Calculated properties

formula; system; theory; remark; net Ru growth per cycle at 300 °C [atoms/nm²]; net Ru growth per cycle at 400 °C [atoms/nm²]
thermal atomic layer deposition of Ru on Ru(10-15) from Ru(chd)(CO)3 and HCOOH, with the metal precursor dosed first; doses: 10 Pa for 2 s then 100 Pa for 10 s, with 5 s purges, chd: 1,3-cyclohexadiene; a mean-field microkinetic model on RPBE//rev-vdW-DF2 (worse than guessing on published processes); "this model missed its lab check; every site acts as a step edge in the model; the precursor already loosens a ligand as it lands; the model has no sink for the precursor's carbon, so any that stays limits growth; unlimited, CVD-like growth from an endless supply of gas"; 32; 1900